## CdAl3Mg10 (space group Cm, monoclinic)
PBE results
average distance from the Cd site to its 10 nearest neighbors: 3.014 Å